{"formula": "AlN(0001) at 0.75 monolayer F coverage (per outermost Al atom)", "case": "etch step *AlF2 + *N + HF(g) + H2O(g) → *AlF2-F + *N-H + H2O(g) (HF splitting its H-F bond over AlF2 and N, with H2O as the proton's relay), A_cell = 1.00 nm²", "xc": "r2SCAN+rVV10", "remark": "the polar slab has an unscreened field", "zero-point energy correction to the co-adsorption energy of the two reactant molecules [eV]": 0.23}